Simulation summary

1. SrTa₂V₂O₁₁ [Cm]: DFT-HSE06 calculated least direct gap 4.22 eV
2. As₄O₉ [R3̄m]: r2SCANh calculated least direct gap 4.42 eV, density 4.96 g/cm³, energy above competing phases 118 meV/atom
3. Cs₃Ca₂Br₇ [I4/mmm]: DFT-HSE06 calculated least direct gap 5.82 eV
4. Ba(SCN)2 [C2/c]: DFT-HSE06 calculated least direct gap 5.14 eV